Simulation summary

rutile-phase TiO2 containing 1 In and 1 Sb in place of Ti atoms per 16 formula units, lowest-energy ordering found, stress-free Cm structure, ideal rutile setting with a ≤ b, clamped single-domain response at 0 K by DFT-PBEsol (remark: the same calculation in r2SCAN+rVV10 missed its lab check; the rutile cell can't hold a distortion that may lower it; a very soft mode makes the permittivity uncertain along one axis; functionals disagree over twofold along one direction; functionals disagree on whether it's polar; the cell is polar, so this may be a frozen ferroelectric's response; undoped rutile TiO2 comes out much too soft) => lowest principal static permittivity 134, middle principal static permittivity 372, highest principal static permittivity 1710
gaseous Ti(CH2tBu)Cl3⁻, doublet, anion of: trichloro(neopentyl)titanium by ωB97X-D3(BJ) => lowest Hirshfeld spin population on one Cl atom 0.02, highest Hirshfeld spin population on one Cl atom 0.03
h-BN (space group P63/mmc), Al on B's site next to N on B's site, at the measured lattice, charge +2, C1 symmetry by DFT-PBEsol => mean distance from N to 2 N neighbours (for the defect's N) 1.325 Å
a shorted capacitor of polar (Pca21) Hf0.5Zr0.5O2 (001) between Ta-ended TaN(111) electrodes, 8 cation planes thick, ordered alloy, rock-salt TaN strained to fit the film, abrupt single-domain model, polarization counted from cubic fluorite, with 1/2 F added for each outermost cation at its top interface, polarized away from the top interface by PBEsol with a finer k-mesh on r2SCAN+rVV10 geometries (remark: not checked against measurements; an electrode reconstructed; an electrode reconstructed in the reference capacitor; includes any change in the interface's reconstruction) => energy change from the stoichiometric interface (relative to F2 at 0 K, uncorrected) -3.83 eV per F added
α-cristobalite SiO2(101) surface with 4.9 single silanol groups per nm², Ta atom (in C6H20N4Ta; bonded to 4 N, and to O of the surface) of the adsorbed product of the step O-Ta(NMe2)4* + NH3 → O-Ta(NH2)(NMe2)3* + HNMe2 (earlier: Ta(NMe2)5 binds at O-H and loses NMe2 as HNMe2), coverage = 0.61/nm2 by HSE06 ΔSCF on r2SCAN+rVV10 geometries (remark: its lab check passed, but had no case like this; its calibration, in a metal, may not carry over; the product may have lower forms; less sure for a transition metal in a compound) => core-level Ta 4f7/2 binding energy (from the vacuum level of the adsorbate-free surface, calibrated to one measured line) 30.65 eV
amorphous In-Ga oxide (In:Ga = 2:1), O atom (bonded to 4 In; 3.28 Å from the defect) at an O vacancy with one H 4.3 Å away (charge -1; as H on metal; the missing O was bonded to 2 In and 1 Ga; the metals nearest to the vacant site are In at 1.8 Å, In at 2.0 Å, In at 2.2 Å, In at 2.3 Å and In at 3.8 Å) by HSE06 on r2SCAN geometries (remark: such values missed their lab check; a learned potential made the glass; it may ionize in a larger cell; metals trap two of the electrons, and in HSE06 such forms are almost never as stable as charge +1; the sign means little, as η is near 1) => quadrupole coupling C_Q of ¹⁷O 2.89 MHz
second reaction intermediate of aqueous-phase cleavage of SiF3-OSi(OH)3, a SiO2 cluster model, at the Si-O bond by the F⁻ anion, 1 further explicit water, etchant at 1 mol/L, associative path; at this point: adduct by B3LYP-D4/C-PCM => Si-O distance (bond to the leaving group) 1.733 Å
amorphous ternary oxide containing indium and zinc in a mole ratio of 1 to 5, Zn atom (bonded to 4 O; 2.54 Å from the defect) at an O vacancy holding two H (charge 0; as two H on metals; the missing O was bonded to 2 In and 2 Zn; nearest metals Zn at 1.9 Å, In at 2.2 Å, In at 2.5 Å, Zn at 2.7 Å and Zn at 3.6 Å) by HSE06 on r2SCAN geometries (remark: such values missed their lab check; a learned potential made the glass; the sign means little, as η is near 1) => quadrupole coupling C_Q of ⁶⁷Zn 21.1 MHz
wurtzite ZnO with Be on 25% of the cation sites, (0001) film at +2% biaxial strain, one quasi-random Zn36Be12O48 cell, uniform polarization reversal through the layered hexagonal structure by DFT (LDA) (remark: the same calculation in r2SCAN+rVV10 missed its lab check; real films switch at far lower fields) => intrinsic coercive field from the path's steepest slope (forward) 27.4 MV/cm, intrinsic coercive field from the path's steepest slope (backward) 28.8 MV/cm
interstitial Cr atom in amorphous hydrogenated silicon nitride, a-SiN:H, containing 20 at.% H, q = +3, midgap Fermi level, mean over the most stable site in each supercell by HSE06 on r2SCAN geometries (remark: not checked against measurements; the glass is a bond-switching model; the glass settled further in some cells; the guest binds to a flaw of the glass in some cells) => solution energy (against a free Cr atom) 0.89 eV
V_Si near the interface of HfO2 over SiO2 on Si(110), 0.8 Å into the Si from interface 1, the upper (110) face of Si against SiO2, at a site bonded to 1 O + 3 Si, Fermi level at the VBM of Si, against Si by DFT-r2SCAN (remark: one site in one model; includes a wider rearrangement of the stack; the carrier is trapped on other atoms nearby; not checked against measurements) => formation energy (charge -1) 2.85 eV
amorphous In-Zn oxide (In:Zn = 5:1), In atom (bonded to 5 O; 3.15 Å from the defect) at interstitial H (charge -1; as H on metal; nearest metals Zn at 1.7 Å, In at 1.9 Å, In at 2.3 Å, In at 3.1 Å and In at 3.4 Å) by DFT-r2SCAN (remark: not checked against measurements; a learned potential made the glass; usually not the lowest form at this charge; without the cell's charged background, about 0.2 eV higher per unit of positive charge; with the core hole its sign may differ) => initial-state In 1s binding-energy shift (relative to its element's mean in the defect-free film) 0.20 eV, initial-state In 1s binding-energy shift (relative to the same atom without the defect) -0.13 eV
dissociation of adsorbed Si2H6 into adsorbed SiH3SiH2 and H on the Si-terminated C54-TiSi2(111) surface precovered with 10.3 CH3/nm², 1.36 nm² of surface per periodic cell by optB88-vdW//rev-vdW-DF2 (remark: the same calculation in rev-vdW-DF2 missed its lab check on clean surfaces' barriers; the layer has a lower arrangement that the search missed; the surface itself rearranges; counts from the reactant's rearranged layer; may include a further rebuilding of the surface; the barrier may be too low, as DFT didn't follow the whole path) => energy of the transition state relative to the gas-phase reactant 1.86 eV
O vacancy with added NH near the interface of amorphous HfO2 on amorphous SiO2, 1.2 Å deep in a-HfO2, measured from interface 1 by DFT-r2SCAN (remark: one site in one model; the passivant doesn't stay bonded at the defect; includes a wider rearrangement of the stack; an unsure charge correction; its depth differs with its charge; the same calculation in HSE06 missed its lab check) => transition level above valence band of amorphous HfO2 (+6/+5) 0.83 eV, transition level above valence band of amorphous HfO2 (+5/0) 1.21 eV
amorphous Ga-Zn oxide (Ga:Zn = 1:5), O atom (neighbours Ga at 1.85 Å (which has 4 O), Zn at 1.91 Å (4 O), Zn at 1.98 Å (3 O); 2.44 Å from the defect) at an O vacancy (charge 0; the missing O was bonded to 1 Ga and 3 Zn; nearest metals Zn at 1.3 Å, Zn at 1.6 Å, Zn at 1.8 Å, Ga at 2.3 Å and Zn at 3.3 Å), 1 eV broadening, energy scale calibrated to ZnO's measured peak by r2SCAN with a full core hole (remark: such values missed their lab check; a learned potential made the glass) => onset of the O K-edge absorption (where the cross-section reaches 0.25 Mb) 531.88 eV, centroid of the O K-edge absorption (over 528 to 548 eV) 538.66 eV, peak energy of the O K-edge absorption (1st of 2 peaks) 535.1 eV, peak energy of the O K-edge absorption (2nd of 2 peaks) 543.8 eV
anatase (TiO2), Ti-site vanadium, charge 0, spin 1/2, about Cs symmetry, nucleus: V with 6 O at 1.77 to 2.08 Å, part of the defect and with the most spin by DFT-HSE06 (remark: transition-metal guests' couplings missed their lab check; the orbital term is left out, and may be large) => isotropic ⁵¹V hyperfine coupling a -131 MHz, axial ⁵¹V hyperfine coupling b (A∥ = a + 2b) -112 MHz